First-principles data

With LDA, we obtain for the copper(111) surface (film 4.1 angstroms in thickness) an average DOS within approximately ±0.2 eV of the Fermi level of 0.347 states/eV per atom.
With PBEsol, we obtain for a slab cut parallel to the (111) plane of Ni₃Pd (thickness ~8 Å, Au replacing the outermost Ni atoms) an average DOS within approximately ±0.2 eV of the Fermi level of 1.248 states/eV per atom, a spin polarisation near the Fermi level of -72.92 % and a largest local spin magnetic moment μ_spin of 0.772 Bohr magnetons.
Calculations on the trigonal Au₃Mg₂(0001) surface (P-3m1) (film 11.2 angstroms in thickness) with r²SCAN (remark: doubtful) yield an average DOS within approximately ±0.2 eV of the Fermi level of 0.366 states/eV per atom.
With PBE, we obtain for a slab cut parallel to the (10-10) plane of niobium(III) nitride (thickness ~8 Å, In replacing the outermost Nb atoms) an average DOS within approximately ±0.2 eV of the Fermi level of 0.329 states/eV per atom.
Calculations on the tetragonal CMo₂NTi₂(100) surface (I-4m2) (film 8.4 angstroms in thickness) with LDA yield an average DOS within approximately ±0.2 eV of the Fermi level of 0.738 states/eV per atom.
Calculations on the (10-10) surface of SnGe (P-3m1) (11.3 Å film, hydrogen-capped) with optB86b-vdW (remark: doubtful) yield an average DOS within approximately ±0.2 eV of the Fermi level of 0.048 states/eV per atom.
Calculations on a slab cut parallel to the (10-10) plane of AuSn (thickness ~12 Å, Pd replacing the outermost Sn atoms) with PBE yield an average DOS within approximately ±0.2 eV of the Fermi level of 0.442 states/eV per atom.
Calculations on the (100) surface of LiMnAs (P4/nmm) (9.6 Å film) with r²SCAN (remark: not the ground state) yield an average DOS within approximately ±0.2 eV of the Fermi level of 0.550 states/eV per atom, a spin polarisation near the Fermi level of -5.05 % and a largest local spin magnetic moment μ_spin of 3.389 Bohr magnetons.